Simulation summary

Formula	Space group	System	Theory	Remark	Mean electron mass [m_e]	measured
cubic perovskite CaHfO3	Pm-3m	at 4 GPa	rVV10	-	0.48	-
ordered Hf₀.₅Zr₀.₅S₂	Pc, #7	in the HfTiS₄ lattice	GGA-PBE	-	0.58	-
CaO₆PbTi₂	Pmm2, #25	-	GGA-PBE	doubtful	0.98	-
ordered In₀.₆Al₀.₄P	R3m, #160	-1.2% equibiaxial strain in (0001)	DFT-LDA	-	0.11	-
PI3	-	sheet	GGA-PBE	-	0.45	-
GaN₃ScY	Imm2, #44	P = 5 GPa	DFT-LDA	-	0.33	-
B4PN3	P-43m	-	GGA-PBEsol	-	0.39	-
AlTaO₄ (aluminum tantalate)	P4̄m2, #115	P = 4.5 GPa	GGA-PBEsol	doubtful	0.80	-
Mg₃S₃SeZn	Pmm2, #25	-	PW91	-	0.23	-
C₆GeSi₅	P3m1, #156	uniaxially strained by +3% along [112̄0]	GGA-PBE	-	0.40	-
titanium dioxide(B)	C2/m, #12	biaxially strained by +2.4% in the (010) plane, cell otherwise fixed	optB88-vdW	-	1.98	unstrained TiO2 (anatase, I41/amd): electron mass 1 m_e (approximate)
Cs2Cd2Sb2SeS5	Cm	-	DFT-LDA	-	0.29	-